Simulation summary

With PW91, we obtain for GeSi4 (space group C2/m) (+3% uniaxial strain along [010]) a calculated smallest direct gap of 0.887 eV. Calculations on Mg<sub>5</sub>ZnS<sub>6</sub> (space group C2/m) ([100] axis strained uniaxially by +2%) with HSE06@PBE yield a calculated smallest direct gap of 3.083 eV. Calculations on InGa<sub>3</sub>S<sub>4</sub> (space group P3m1) ([1-100] axis strained uniaxially by -3%) with HSE06@PBE yield a calculated smallest direct gap of 2.250 eV. Calculations on BaSrHf₂O₆ (space group P4/mmm, no. 123) (+4.5% shear, axes [110] and [001]) with PBE0@PBE yield a calculated smallest direct gap of 6.117 eV. In the lab, unstrained ZnGeN2 (Pna21) shows a band gap of 3.2 eV. Calculations on β-NaFeO2-type ZnGeN<sub>2</sub> (+1.5% equibiaxial strain in (001)) with revPBE yield a calculated smallest direct gap of 1.884 eV. With DFT (LDA), we obtain for SnBi<sub>2</sub>Sb<sub>2</sub>Te<sub>7</sub> (space group P3m1) (remark: doubtful: the gap is so narrow that the bands may be crossed or inverted) a calculated smallest direct gap of 0.119 eV. With DFT (LDA), we obtain for MoSeTe (space group P-6m2) ((0001) plane strained biaxially by +1.5%, remaining dimensions unchanged) a calculated smallest direct gap of 0.468 eV. As measured, unstrained Ag2 Ge1 S4 Zn1 (tetragonal, I-42m) has a band gap of 2.5 eV. Calculations on Ag2 Ge1 S4 Zn1 (space group I4̄) (+1.5% equibiaxial strain in (001)) with AM05 yield a calculated smallest direct gap of 0.976 eV.